Calculated properties

cubic BaBiO3 [Fm-3m] by MACE-MPA-0 (machine-learned potential) (remark: doubtful: this method may have relaxed the cell to another structure than the given one) -> E_form -2.0 eV atom⁻¹
GeSb₂S₄ [R3m] by rev-vdW-DF2 -> E_form -0.3 eV atom⁻¹
KCa₄AsO₃ [P6̄m2] by GGA-PBE -> E_form -1.9 eV atom⁻¹
MnTlF₅ [Pnma] by PBE+U -> E_form -2.5 eV atom⁻¹
VPt₂Te₆, two-dimensional structure by GGA-PBE -> E_form -0.3 eV atom⁻¹
CoIr2NiAl4 [I4mm] by SevenNet-l3i5 (machine-learned potential) (remark: doubtful: it relaxed to a cell whose proportions differ from the given one's by over 8%) -> E_form -0.8 eV atom⁻¹
Sc₃TaO₇ [C222₁] by MACE-MPA-0+D3(BJ) (machine-learned potential) -> E_form -3.5 eV atom⁻¹
BiSb₃SeTe₅ [R3m] by MACE-MPA-0+D3(BJ) (machine-learned potential) -> E_form -0.2 eV atom⁻¹
Na2LiS3 [Amm2] by PET-MAD-S 1.6 (machine-learned potential) -> E_form -1.0 eV atom⁻¹
SrPbRu₂O₆ [Fm3̄m] by GGA-PBE -> E_form -1.3 eV atom⁻¹
Zr₂W₃Ti₃Si₈ [Pmm2] by GGA-PBE -> E_form -0.3 eV atom⁻¹
ZrTi₃NbN₅ [I4mm] by PET-OMat-S (machine-learned potential) -> E_form -1.6 eV atom⁻¹
HfSnS₄ [P4̄m2] by GGA-PBE (remark: doubtful: it includes the strain energy of another functional's geometry) -> E_form -0.7 eV atom⁻¹
HfRuMoN₃ [I4mm] by revPBE (remark: doubtful: it includes the strain energy of another functional's geometry) -> E_form -0.2 eV atom⁻¹
AlNbSb₂Cl₂ [P2/m] by rev-vdW-DF2 -> E_form -0.5 eV atom⁻¹
Ge₃SO₆ [P2₁/m] by LDA -> E_form -1.4 eV atom⁻¹
Li3Ag [I4/mmm] by PBE+D3(BJ) -> E_form -0.2 eV atom⁻¹
TlCr₃F₁₀ [Fm3̄m] by PBE+U -> E_form -2.5 eV atom⁻¹
WRu₂Co₃ [P3m1] by PW91 (remark: doubtful: it includes the strain energy of another functional's geometry) -> E_form 0.2 eV atom⁻¹
Nd3Cr2Si7 [R-3m] by GGA-PBE -> E_form -0.3 eV atom⁻¹
TiMoN₂ [R3̄m] by PET-OMat-S (machine-learned potential) -> E_form -1.0 eV atom⁻¹
ordered Na₀.₅Li₀.₅Se [P6̄m2] by GGA-PBEsol -> E_form -0.8 eV atom⁻¹
TaZrCu [I4mm] by MACE-MPA-0 (machine-learned potential) -> E_form 0.0 eV atom⁻¹
ordered In₀.₅Ga₀.₅As₀.₅Sb₀.₅ [Pmm2] by rev-vdW-DF2 -> E_form -0.1 eV atom⁻¹
VRh₃ [Pm3̄m] by r²SCAN -> E_form -0.4 eV atom⁻¹
Ca₂In₂O₅ [I4/mmm] by LDA -> E_form -2.1 eV atom⁻¹
LiCoSn4 [I4/mcm] by GGA-PBE -> E_form -0.1 eV atom⁻¹
ScVF₆ [P3̄1m] by PBE+D3(BJ) -> E_form -3.1 eV atom⁻¹
LiPdIn₂ [Fm3̄m] by GGA-PBEsol -> E_form -0.5 eV atom⁻¹
Mo3WSe8 [Imm2] by r²SCAN+rVV10 -> E_form -0.7 eV atom⁻¹
PbSi₄C₂Ge₃ [R3m] by SevenNet-0 (machine-learned potential) (remark: doubtful: it includes the strain energy of another functional's geometry) -> E_form 0.3 eV atom⁻¹
TaSnSe₄, two-dimensional structure by GGA-PBE (remark: doubtful: it includes the strain energy of another functional's geometry) -> E_form -0.5 eV atom⁻¹